Within HSE06 ΔSCF on r2SCAN geometries, a metal with a share of the trapped electrons at an O vacancy holding one H (charge -1; with two electrons trapped on metals) in a-GaZnO (Ga:Zn = 2:1) (remark: not checked against measurements; a learned potential made the glass; some sites include a lasting rearrangement of the glass; most sites are probably less stable than at charge +1) is found to have a Ga 2p binding energy shift scatter (1σ, 11 sites where the selected atom is Ga) of 0.19 eV.

a single gas-phase pair of neutral P and Tl atoms (lowest electronic state found, positive when Tl carries the partial positive charge) was studied in scalar-relativistic r2SCAN, where its μ(R = 2 Å) equals 1.63 D, its μ(R = 2.2 Å) equals 2.21 D and its μ(R = 2.4 Å) equals 2.85 D.

polar Pca2₁ ZrO2 with cation-site fractions of 12.5% In and 12.5% Nb (mechanically free, single Zr24In4Nb4O64 SQS, monodomain, long axis as 1, polarization as 3, sign of P taken from the fluorite reference) was studied in r2SCAN (remark: not checked against measurements), where its elastic stiffness coefficient c44 (Voigt notation) equals 80 GPa, its elastic stiffness coefficient c55 (Voigt notation) equals 68 GPa and its elastic stiffness coefficient c66 (Voigt notation) equals 107 GPa.

Within scalar-relativistic r2SCAN, a single gas-phase pair of neutral He and Pt atoms (lowest state identified, spin-unrestricted SCF) is found to have a 2M_S at R = 1.4 Å of 0.00, a 2M_S at R = 1.5 Å of 0.00, a 2M_S at R = 1.6 Å of 0.00, a 2M_S at R = 1.8 Å of 2, a 2M_S at R = 2 Å of 2 and a 2M_S at R = 2.2 Å of 2.

Within HSE06 + Boltzmann transport with a constant relaxation time, NiBi3 (Pnma, #62) (r²SCAN meta-GGA geometry, axes labelled c, a, b from longest to shortest) (remark: the same calculation in r2SCAN missed its lab check on Hall coefficients for a constant mean free path; without dispersion, so weakly bound layers or chains may lie too far apart; a component's sign depends on the scattering that is assumed; so anisotropic that a polycrystal's value can lie far from the mean) is found to have an ordinary RH (B ∥ a, B → 0, 295 K) of 3.31 ×10⁻¹⁰ m³/C, a weak-field ordinary Hall coefficient at 295 K with the magnetic field along the b axis of -4.38 ×10⁻¹⁰ m³/C, an ordinary weak-field Hall coefficient at 295 K with the field along the c axis (negative for electron-like carriers) of 3.95 ×10⁻¹⁰ m³/C and an ordinary RH at 295 K (low-field limit, directional average, negative if electron-like) of 0.960 ×10⁻¹⁰ m³/C.

Within ωB97M-V//ωB97X-D3(BJ), gaseous InMe2(NC4H8) (name: dimethyl(pyrrolidino)indium) is found to have an In 5p contribution to the orbital occupied by the extra electron at the optimized anion geometry of 45 %, an In 5s contribution to the orbital occupied by the extra electron at the optimized anion geometry of 20 %, a C 2p contribution to the orbital occupied by the extra electron at the optimized anion geometry of 9 %, a N 2p contribution to the orbital occupied by the extra electron at the optimized anion geometry of 7 %, a H 1s contribution to the orbital occupied by the extra electron at the optimized anion geometry of 6 % and an excess-electron orbital weight outside the occupied free-atom shells (relaxed anion) of 10 %.

V_C in cubic diamond (C) (q = +2) was studied in PBEsol (remark: from a small supercell, whose images affect the defect strongly; a lower structure may have been missed; this charge state may not be the stable one), where its radial distance r from the vacancy site to each of the 4 nearest C atoms equals 1.69 angstrom.

the Σ15 (5-12)[11-2] symmetric tilt grain boundary in fcc Al was studied in r2SCAN + Landauer transport (remark: this method missed its lab check), where its area-specific resistance equals 0.305 fΩ m², its average reflection probability R equals 30.4 % and its Landauer–Büttiker conductance per unit area equals 0.9967 ×10¹⁵ S/m².